Task: estimate the rev-vdW-DF2 result for atomic H adsorbed on Al-terminated γ-TiAl(110) precovered with 8.8 H per nm² (1.37 nm² cell) (remark: this method missed its lab check on clean surfaces).
Answer: ΔE$_{f}$ (vs. H$_{2}$(g)) -0.19 eV and weakening of adsorption relative to the clean surface (positive if weaker) 0.38 eV

Q: What does rev-vdW-DF2 give for MoO$_{2}$F$_{2}$* → MoOF$_{2}$* + O* on Mo(110) with 10.7 × 10¹⁴ O atoms/cm² present beforehand (supercell area of 1.12 nm²) (remark: this method missed its lab check on clean surfaces' barriers; the layer has a lower arrangement that the search missed; the barrier may be far too high, as the path may not begin at the reactant's lowest pose; the layer rearranges into a higher form than its reference, and a lower one may exist)?
A: The E$_{TS}$ − E(gas-phase reactant) is -1.57 eV.